1. the aqueous cleavage of the Si-O bond of SiF-O at a corner of the cage Si4O6, whose other corners bear H (a cluster model of SiO2) by acid hydrolysis with H3O⁺, 3 further explicit waters, etchant at 1 mol/L, associative path: ωB97M-V/SMD//B3LYP-D4 (remark: this method missed its lab check; probably too high, as the hydronium must stay beside the bond) free energy of adduct intermediate IM3 with respect to the isolated reactants at 25 °C 50.7 kJ/mol, ΔG<sub>TS4</sub> relative to the sum of the isolated reactants (Si-O scission, T = 25 °C) 54.3 kJ/mol, Gibbs free energy of the product complex relative to the separated reactants at 25 °C -29.1 kJ/mol
2. aqueous reaction of H<sub>3</sub>PO<sub>4</sub> with Si(NH<sub>2</sub>)<sub>2</sub>F–NHSiH<sub>3</sub> (a molecular model of silicon nitride) to cleave the Si–N linkage, 3 further explicit waters, etchant at 1 mol/L, associative path: LC-ωPBE-D3(BJ)/SMD//B3LYP-D4 (remark: this method missed its lab check) free energy of adduct intermediate IM3 with respect to the isolated reactants at 25 °C -60.1 kJ/mol, ΔG‡ of TS4 measured from the separated reactants at 25 °C (step with 3 H transfers) -60.3 kJ/mol, free energy ΔG of the fourth reaction intermediate referenced to infinitely separated reactants (adduct, 25 °C) -102.9 kJ/mol, relative Gibbs energy of transition state 5 (Si–N scission, 25 °C, separated reactants = 0) -70.0 kJ/mol, Gibbs free energy of the product complex relative to the separated reactants at 25 °C -95.1 kJ/mol
3. the aqueous cleavage of the Si-O bond of Si(OSiH3)F2-OSiH3 (a cluster model of SiO2) by water (helped by acetic acid), 3 further explicit waters, etchant at 1 mol/L, associative path: ωB97M-V/SMD//B3LYP-D4 (remark: this method missed its lab check) free energy of adduct intermediate IM3 with respect to the isolated reactants at 25 °C 40.9 kJ/mol, ΔG<sub>TS4</sub> relative to the sum of the isolated reactants (Si-O scission, T = 25 °C) 41.2 kJ/mol, Gibbs free energy of the product complex relative to the separated reactants at 25 °C 30.9 kJ/mol
4. aqueous cleavage of the Si-O bond of SiF2-O in the ring SiF2O(SiH2O)4 (a cluster model of SiO2) by acid hydrolysis with H3O⁺, 3 further explicit waters, etchant at 1 mol/L, associative path: PBE0-D3(BJ)/SMD//B3LYP-D4 (remark: this method missed its lab check; probably too high, as the hydronium must stay beside the bond) free energy of adduct intermediate IM3 with respect to the isolated reactants at 25 °C 71.2 kJ/mol, ΔG<sub>TS4</sub> relative to the sum of the isolated reactants (Si-O scission, T = 25 °C) 76.6 kJ/mol, Gibbs free energy of the product complex relative to the separated reactants at 25 °C 46.2 kJ/mol
5. the aqueous cleavage of the Y-O bond of Y(OH)2(H2O)-OSi(OH)3 (a cluster model of a silicate of Y) by H2O2 (keeping its O-O bond), 3 further explicit waters, etchant at 1 mol/L, a path on which the metal first binds the new group: LC-ωPBE-D3(BJ)/SMD//B3LYP-D4 (remark: this method missed its lab check; includes the metal's uptake of water; the metal may hold too few waters; forms with a further bridge, which can be much lower, were left out) Gibbs free energy of the third intermediate (bond intact, new non-water ligand on the metal) relative to the separated reactants at 25 °C -29.1 kJ/mol, ΔG<sub>TS4</sub> relative to the sum of the isolated reactants (Y-O scission, T = 25 °C) -5.8 kJ/mol, Gibbs free energy of the product complex relative to the separated reactants at 25 °C -28.3 kJ/mol
6. the aqueous cleavage of the Si-N bond of Si(NHSiH3)2F-NHSiH3 (a cluster model of silicon nitride) by water (helped by H2PO4⁻), 3 further explicit waters, etchant at 1 mol/L, associative path: ωB97M-V/C-PCM//B3LYP-D4 (remark: this method missed its lab check) free energy of adduct intermediate IM3 with respect to the isolated reactants at 25 °C 12.1 kJ/mol, free energy ΔG of the fourth reaction intermediate referenced to infinitely separated reactants (adduct, 25 °C) 14.9 kJ/mol, ΔG<sub>TS4</sub> relative to the sum of the isolated reactants (Si-N scission, T = 25 °C) 17.4 kJ/mol, Gibbs free energy of the product complex relative to the separated reactants at 25 °C 13.5 kJ/mol
7. aqueous reaction of H<sub>3</sub>PO<sub>4</sub> with Si(NH<sub>2</sub>)<sub>3</sub>–NHSiH<sub>3</sub> (a molecular model of silicon nitride) to cleave the Si–N linkage, 3 further explicit waters, etchant at 1 mol/L, associative path: ωB97M-V/C-PCM//B3LYP-D4 (remark: this method missed its lab check) free energy of adduct intermediate IM3 with respect to the isolated reactants at 25 °C -5.8 kJ/mol, ΔG‡ of TS4 measured from the separated reactants at 25 °C (step with 2 H transfers) 5.1 kJ/mol, free energy ΔG of the fourth reaction intermediate referenced to infinitely separated reactants (adduct, 25 °C) -37.8 kJ/mol, relative Gibbs energy of transition state 5 (Si–N scission, 25 °C, separated reactants = 0) -19.2 kJ/mol, Gibbs free energy of the product complex relative to the separated reactants at 25 °C -78.1 kJ/mol
8. cleavage of the In–O bond of [In(OH)<sub>3</sub>-OSi(OH)<sub>3</sub>]⁻ (a cluster model for indium silicate) by HF<sub>2</sub>⁻ in water, 3 further explicit waters, etchant at 1 mol/L, a path on which the metal first binds the new group: ωB97M-V/C-PCM//B3LYP-D4 (remark: this method missed its lab check; continuum solvation is poor at so high a charge; includes the metal's uptake of water; the metal may hold too few waters; forms with a further bridge, which can be much lower, were left out) Gibbs free energy of the third intermediate (bond intact, new non-water ligand on the metal) relative to the separated reactants at 25 °C -23.4 kJ/mol, ΔG<sub>TS4</sub> relative to the sum of the isolated reactants (In-O scission, T = 25 °C) -18.0 kJ/mol, Gibbs free energy of the product complex relative to the separated reactants at 25 °C -24.2 kJ/mol
9. H<sub>2</sub>O<sub>2</sub>-mediated Ge–O bond scission in the GeO<sub>2</sub> model cluster GeCl<sub>3</sub>-OGeH<sub>3</sub> in water without cleavage of the etchant's O–O bond, 3 further explicit waters, etchant at 1 mol/L, associative path: ωB97M-V/C-PCM//B3LYP-D4 (remark: this method missed its lab check) free energy of adduct intermediate IM3 with respect to the isolated reactants at 25 °C 44.6 kJ/mol, relative Gibbs energy of TS4 (Ge-O bond forming, 25 °C, separated reactants = 0) 41.5 kJ/mol, free energy ΔG of the fourth reaction intermediate referenced to infinitely separated reactants (adduct, 25 °C) 30.1 kJ/mol, free-energy difference at 25 °C (fifth intermediate, an adduct, minus separated reactants) 60.5 kJ/mol, Gibbs energy at 25 °C of the sixth reaction intermediate (adduct) minus that of the separated reactants 33.3 kJ/mol, Gibbs energy of the seventh transition state relative to the separated reactants (Ge-O breaks, 25 °C) 54.6 kJ/mol
10. aqueous cleavage of the Al-O bond of Al(OH)2(H2O)-OSi(OH)3 (a cluster model of a silicate of Al) by HF2⁻ with NH4⁺, 3 further explicit waters, etchant at 1 mol/L, its parts already together, a path on which the metal first binds the new group: ωB97M-V/C-PCM//B3LYP-D4 (remark: this method missed its lab check; includes the metal's uptake of water; the metal may hold too few waters; forms with a further bridge, which can be much lower, were left out) Gibbs free energy of the third intermediate (bond intact, new non-water ligand on the metal) relative to the separated reactants at 25 °C -57.0 kJ/mol, Gibbs free energy of the product complex relative to the separated reactants at 25 °C -66.8 kJ/mol
11. aqueous reaction of H<sub>2</sub>SO<sub>4</sub> with Si(NH<sub>2</sub>)<sub>2</sub>(OH)–NHSiH<sub>3</sub> (a molecular model of silicon nitride) to cleave the Si–N linkage, 3 further explicit waters, etchant at 1 mol/L, its parts already together, associative path: r2SCAN-D4/SMD//B3LYP-D4 (remark: this method missed its lab check) free energy of adduct intermediate IM3 with respect to the isolated reactants at 25 °C -90.9 kJ/mol, free energy ΔG of the fourth reaction intermediate referenced to infinitely separated reactants (adduct, 25 °C) -77.9 kJ/mol, Gibbs energy of the fifth transition state relative to the separated reactants (Si-O forms, 25 °C) -50.2 kJ/mol, free-energy difference at 25 °C (fifth intermediate, an adduct, minus separated reactants) -100.4 kJ/mol, Gibbs free energy of TS6 (Si-N bond cleavage) relative to the separated reactants at 25 °C -79.5 kJ/mol, Gibbs free energy of the product complex relative to the separated reactants at 25 °C -114.9 kJ/mol
12. the aqueous cleavage of the Si-N bond of Si(NH2)3-NHSi(CH3)3 (a cluster model of SiCN) by water, 3 further explicit waters, in pure water, associative path: PBE0-D3(BJ)/SMD//B3LYP-D4 (remark: this method missed its lab check) free energy of adduct intermediate IM3 with respect to the isolated reactants at 25 °C 4.6 kJ/mol, ΔG<sub>TS4</sub> relative to the sum of the isolated reactants (Si-N scission, T = 25 °C) 12.1 kJ/mol, Gibbs free energy of the product complex relative to the separated reactants at 25 °C -41.0 kJ/mol
13. cleavage of the Si–N bond of the silicon nitride cluster model SiF₃-NHSi(OH)₃ by HF in aqueous solution, 3 further explicit waters, etchant at 1 mol/L, associative path: LC-ωPBE-D3(BJ)/SMD//B3LYP-D4 (remark: this method missed its lab check) free energy of adduct intermediate IM3 with respect to the isolated reactants at 25 °C -51.4 kJ/mol, ΔG<sub>TS4</sub> relative to the sum of the isolated reactants (Si-N scission, T = 25 °C) -15.2 kJ/mol, Gibbs free energy of the product complex relative to the separated reactants at 25 °C -68.3 kJ/mol
14. the aqueous cleavage of the Si-O bond of SiF3-OB(OH)3⁻ (a cluster model of borosilicate glass) by OH⁻, 3 further explicit waters, etchant at 1 mol/L, associative path: PBE0-D3(BJ)/SMD//B3LYP-D4 (remark: this method missed its lab check; continuum solvation is poor at so high a charge) free energy of adduct intermediate IM3 with respect to the isolated reactants at 25 °C -10.9 kJ/mol, ΔG<sub>TS4</sub> relative to the sum of the isolated reactants (Si-O scission, T = 25 °C) 3.4 kJ/mol, Gibbs free energy of the product complex relative to the separated reactants at 25 °C -40.8 kJ/mol
15. silicon nitride Si-N scission by HF<sub>2</sub>⁻ with NH<sub>4</sub>⁺ (aqueous, cluster model Si(NH<sub>2</sub>)<sub>2</sub>(OH)-NHSiH<sub>3</sub>), 3 further explicit waters, etchant at 1 mol/L, its parts already together, associative path: PBE0-D3(BJ)/SMD//B3LYP-D4 (remark: this method missed its lab check) free energy of adduct intermediate IM3 with respect to the isolated reactants at 25 °C -40.2 kJ/mol, Gibbs free energy of the fourth transition state (H transfer) relative to the separated reactants at 25 °C -21.6 kJ/mol, free energy ΔG of the fourth reaction intermediate referenced to infinitely separated reactants (adduct, 25 °C) -19.7 kJ/mol, Gibbs free energy of TS5 (H transfer) relative to the separated reactants at 25 °C -11.5 kJ/mol, free-energy difference at 25 °C (fifth intermediate, an adduct, minus separated reactants) -11.5 kJ/mol, Gibbs free energy of TS6 (Si-N bond cleavage) relative to the separated reactants at 25 °C 0.6 kJ/mol
16. Si-O bond breaking by H<sub>2</sub>F<sub>3</sub>⁻(aq) in SiO<sub>2</sub> modeled as a Si(OH)F<sub>2</sub>-OSiH<sub>3</sub> cluster, 3 further explicit waters, etchant at 1 mol/L, associative path: ωB97M-V/C-PCM//B3LYP-D4 (remark: this method missed its lab check) free energy of adduct intermediate IM3 with respect to the isolated reactants at 25 °C -17.9 kJ/mol, free energy ΔG of the fourth reaction intermediate referenced to infinitely separated reactants (adduct, 25 °C) -15.9 kJ/mol, Gibbs energy of the fifth transition state relative to the separated reactants (Si-O breaks and H transfer, 25 °C) 3.9 kJ/mol, Gibbs free energy of the product complex relative to the separated reactants at 25 °C -39.2 kJ/mol